DFT results

H4CoO2F2 in C2/m, monoclinic by BEEF-vdW → net spin moment 0.3 μB per atom